First-principles data

## a-HfO2 (6.7 OH/nm²), (cyclopentadienyl)indium adsorbed on a full inhibitor layer of (dimethylamino)trimethylsilane (bound by SiMe3(NMe2) + H* → SiC3H9* + C2H7N; 2.5 per nm²), surface cell area 1.19 nm²
transition-state theory on optB88-vdW//r2SCAN+rVV10 results
remark: not checked against measurements; one patch of a glass that a learned potential made; with estimated vibrations
Arrhenius activation energy for molecular desorption (250 °C): 0.70 eV
150 °C rate constant for desorption as the intact molecule, as log10(k/s⁻¹): 7.8
250 °C rate constant for desorption as the intact molecule, as log10(k/s⁻¹): 9.4
350 °C rate constant for desorption as the intact molecule, as log10(k/s⁻¹): 10.5

## β-Si3N4(0001) with 6.0 OH and 6.0 NH per nm², carrying the product of O-H* + Ru(PhEt)(Et-chd) → O-Ru(PhEt)(Et-chd·H)*, reaction Ru(PhEt)(Et-chd·H)* + H2 → Ru(Et-chd·H)(H2)* + PhEt (with further changes of bonds), surface cell area 1.50 nm²
optB88-vdW//r2SCAN+rVV10 results
remark: not checked against measurements; other bonds change too; the slab has a lower form
ΔE_rxn (separated reactants → separated products): -0.03 eV